Calculated properties

AlN, Mg-Ga pair (MgAl–GaAl), charge 0, spin 1/2, about Cs symmetry, nucleus: N with 4 Al at 1.89 to 1.90 Å, 2.9 Å from the atom with the most spin, mean of 2 alike by HSE06 hybrid DFT -> principal ¹⁴N hyperfine value (smallest in size) -0.33 MHz, principal ¹⁴N hyperfine value (middle in size) -0.37 MHz, principal ¹⁴N hyperfine value (largest in size) 8.82 MHz, core-polarization part of the isotropic ¹⁴N hyperfine coupling -2.94 MHz